DFT results

| Formula | Case | Theory | Remark | Relative enthalpy ΔH vs. the R-3m polymorph [meV/atom] |
|---|---|---|---|---|
| 1T-titanium(IV) selenide | P = 4 GPa, initial space group P-3c1 | DFT (LDA) | doubtful: it includes the strain energy of another functional's geometry | -83.83 |